Calculated properties

- wurtzite Zn0.67Mg0.33O doped with Sc (8.33% of cation sites), charge-compensated by cation vacancies (4.17% of cation sites), zero external stress, single Zn26Mg16Sc4O48 SQS cell, concerted ferroelectric switching via layered hexagonal geometry: LDA spontaneous polarization P_s (half the switched charge along c) 65.4 μC/cm2